DFT results

Task: estimate the DFT (r2SCAN) result for ScHf3 (space group Pmm2).
Answer: reflectivity (450 nm) 53 %, reflectivity (550 nm) 56 %, reflectivity (633 nm) 49 % and reflectivity (650 nm) 48 %

Q: What does DFT (r2SCAN) give for Rh2FeZr5 (space group Pbam)?
A: The reflectivity (450 nm) is 56 %, the reflectivity (550 nm) is 55 %, the reflectivity (633 nm) is 55 % and the reflectivity (650 nm) is 55 %.

Task: estimate the DFT (r2SCAN) result for Cu2BaAs2 (space group I4/mmm).
Answer: reflectivity (450 nm) 29 %, reflectivity (550 nm) 32 %, reflectivity (633 nm) 34 % and reflectivity (650 nm) 34 %

Q: What does DFT (r2SCAN) give for GaCuMgY (space group F-43m)?
A: The reflectivity (450 nm) is 54 %, the reflectivity (550 nm) is 45 %, the reflectivity (633 nm) is 48 % and the reflectivity (650 nm) is 48 %.

Q: What does DFT (r2SCAN) give for Zn2Pd8As (space group Immm)?
A: The reflectivity (450 nm) is 54 %, the reflectivity (550 nm) is 60 %, the reflectivity (633 nm) is 62 % and the reflectivity (650 nm) is 62 %.

Task: estimate the DFT (r2SCAN) result for Sn2GaBa2 (space group Amm2).
Answer: reflectivity (450 nm) 41 %, reflectivity (550 nm) 39 %, reflectivity (633 nm) 47 % and reflectivity (650 nm) 49 %

Q: What does DFT (r2SCAN) give for YRh3B2 (space group P6/mmm)?
A: The reflectivity (450 nm) is 46 %, the reflectivity (550 nm) is 53 %, the reflectivity (633 nm) is 57 % and the reflectivity (650 nm) is 59 %.

Q: What does DFT (r2SCAN) give for NiSrP (space group P213)?
A: The reflectivity (450 nm) is 43 %, the reflectivity (550 nm) is 41 %, the reflectivity (633 nm) is 46 % and the reflectivity (650 nm) is 49 %.

Q: What does DFT (r2SCAN) give for GaRh2YGe (space group I4mm)?
A: The reflectivity (450 nm) is 44 %, the reflectivity (550 nm) is 51 %, the reflectivity (633 nm) is 58 % and the reflectivity (650 nm) is 57 %.

Task: estimate the r2SCAN+rVV10 result for YBa5S6 (space group C2/m).
Answer: reflectivity (450 nm) 15 %, reflectivity (550 nm) 11 %, reflectivity (633 nm) 9 % and reflectivity (650 nm) 8 %

Task: estimate the DFT (r2SCAN) result for IrVNb2 (space group Ama2).
Answer: reflectivity (450 nm) 62 %, reflectivity (550 nm) 67 %, reflectivity (633 nm) 66 % and reflectivity (650 nm) 66 %

Task: estimate the DFT (r2SCAN) result for V6NiIr (space group Pm-3).
Answer: reflectivity (450 nm) 62 %, reflectivity (550 nm) 66 %, reflectivity (633 nm) 68 % and reflectivity (650 nm) 68 %

Q: What does DFT (r2SCAN) give for Sn3AlNi4Ca2 (space group P-4m2)?
A: The reflectivity (450 nm) is 44 %, the reflectivity (550 nm) is 55 %, the reflectivity (633 nm) is 56 % and the reflectivity (650 nm) is 57 %.

Q: What does DFT (r2SCAN) give for Al5Zn3Ba2 (space group P-4m2)?
A: The reflectivity (450 nm) is 56 %, the reflectivity (550 nm) is 58 %, the reflectivity (633 nm) is 59 % and the reflectivity (650 nm) is 59 %.

Task: estimate the DFT (r2SCAN) result for Zn5Y2Si (space group Cmcm).
Answer: reflectivity (450 nm) 50 %, reflectivity (550 nm) 50 %, reflectivity (633 nm) 56 % and reflectivity (650 nm) 56 %

Task: estimate the DFT (r2SCAN) result for ordered Hf0.5Zr0.5 (space group Pmma).
Answer: reflectivity (450 nm) 59 %, reflectivity (550 nm) 61 %, reflectivity (633 nm) 58 % and reflectivity (650 nm) 57 %